DFT results

According to r2SCAN shifted to the HSE06 gap, tetragonal Li₂RhF₆ [P4₂/mnm, no. 136] has a refractive index at 589 nm (across c) of 1.78 and a refractive index at 589 nm (along c) of 1.87.

At the r2SCAN level, tetragonal MgCrAu₆ [P4/mmm, no. 123] shows a volume of 17.2 Å³ per atom.